MgZn3O4 in Amm2 by PW91 -> formation energy referenced to the P42/mnm phases of ZnO and MgO -4.965 meV/atom